DFT results

Within r²SCAN+rVV10, Y6NiI10 in P-1, #2 is found to have a ΔE for release of solid I of 2.30 eV per I atom and a first-step mass loss due to I release of 34.1 %.
Rb5Sn2I3 in C2 was studied in r²SCAN+rVV10 (remark: the crystal is unstable), where its ΔE for release of solid I equals 3.29 eV per I atom.
Within r²SCAN+rVV10, Cs2PdI6 in I4/mmm, #139 (remark: the crystal is unstable) is found to have a ΔE for release of solid I of 0.16 eV per I atom.